Crystal, Symmetry, Functional, Principal component of the electric field gradient at the barium site [×10²¹ V/m²], η of the EFG at Ba, Modulus of the barium nuclear quadrupole coupling e²Qq/h [MHz], Highest zero-field quadrupole resonance frequency of the Ba nuclei [MHz]
barium europium protactinium oxide (Ba2EuPaO6), P2_1/c, r²SCAN, -8.12, 0.17, 46.3, 23.3